We ran DFT-PBE on ordered Sc0.25In0.25Al0.5N [I-4] (+1% equibiaxial strain in (001)) and found that its ΔE vs. the undeformed cell is 1.281 meV per atom and its ⟨σ∥⟩ (tension positive) is 1.631 GPa.
We ran DFT (LDA) on ordered WS0.5Se1.5 [P-6m2] ([11-20] axis strained uniaxially by -1%) and found that its ΔE vs. the undeformed cell is 1.242 meV per atom and its uniaxial normal stress (compression negative) is -2.202 GPa.
We ran DFT-PBEsol on ordered Mg0.1Cd0.1Zn0.8O [P3m1] (+2% axial strain along [1-100] at fixed cross-section) and found that its ΔE vs. the undeformed cell is 2.594 meV per atom and its uniaxial normal stress (compression negative) is 3.684 GPa.
We ran PET-MAD-S 1.6 (machine-learned potential) on ordered In0.25Ga0.125Al0.625N [P3m1] (+1.6% equibiaxial strain in (0001)) and found that its ΔE vs. the undeformed cell is 6.967 meV per atom and its ⟨σ∥⟩ (tension positive) is 5.791 GPa.
When AlNbO4 [Cmmm] (+2.4% biaxial strain in the (010) plane) is calculated with DFT (r2SCAN), the ΔE vs. the undeformed cell is 20.14 meV per atom and the ⟨σ∥⟩ (tension positive) is 12.71 GPa.
When diamond (C) (biaxially strained by +2% in the (001) plane, cell otherwise fixed) is calculated with GFN1-xTB (tight binding), the ΔE vs. the undeformed cell is 17.73 meV per atom and the ⟨σ∥⟩ (tension positive) is 24.53 GPa.
When Bi2TeSe [P3m1] (+0.75% biaxial strain in the (0001) plane) is calculated with GFN1-xTB (tight binding), the ΔE vs. the undeformed cell is 0.574 meV per atom and the ⟨σ∥⟩ (tension positive) is 0.428 GPa.
We ran PET-OMAD-S (machine-learned potential) on wurtzite MgO [P6_3mc] (-2% equibiaxial strain in (10-10)) and found that its ΔE vs. the undeformed cell is 4.117 meV per atom and its ⟨σ∥⟩ (tension positive) is -2.735 GPa.
When ordered In0.5Ga0.5N [P-4m2] (+1% equibiaxial strain in (001)) is calculated with DFT-PBEsol, the ΔE vs. the undeformed cell is 1.515 meV per atom and the ⟨σ∥⟩ (tension positive) is 1.802 GPa.
We ran DFT (LDA) on rhombohedral perovskite NbKO3 (-1% equibiaxial strain in (0001)) and found that its ΔE vs. the undeformed cell is 2.599 meV per atom and its ⟨σ∥⟩ (tension positive) is -3.404 GPa.
We ran DFT-PBE on alpha-GaPO4 [P3121] (-1.5% uniaxial strain along [11-20], other dimensions held) and found that its ΔE vs. the undeformed cell is 0.897 meV per atom and its uniaxial normal stress (compression negative) is -0.961 GPa.
We ran vdW-DF-cx on ZnSiN2 [P3m1] (+1.5% biaxial strain in the (0001) plane, other dimensions held) and found that its ΔE vs. the undeformed cell is 5.801 meV per atom and its ⟨σ∥⟩ (tension positive) is 5.768 GPa.
We ran DFT-PBE on a 2D slab of LaOBiS2 (+1.6% equibiaxial in-plane strain) and found that its ΔE vs. the undeformed cell is 5.068 meV per atom and its mean in-plane stress (σxx + σyy)/2 (negative in compression) is 3.216 N/m.
We ran DFT-PBE on Sn2Zn3Ag3 [Pmm2] (applied [010]–[001] shear of +1.12%) and found that its ΔE vs. the undeformed cell is -0.034 meV per atom and its τ is -0.009 GPa.
When SrFeCO2 [P4/mmm] (+2.4% biaxial strain in the (100) plane) is calculated with SevenNet-l3i5 (machine-learned potential), the ΔE vs. the undeformed cell is 9.850 meV per atom and the ⟨σ∥⟩ (tension positive) is 5.417 GPa.
We ran MACE-MPA-0 (machine-learned potential) on Mn2La2O3Se2 [I4/mmm] ([100] axis strained uniaxially by -3%) and found that its ΔE vs. the undeformed cell is 6.548 meV per atom and its uniaxial normal stress (compression negative) is -3.854 GPa.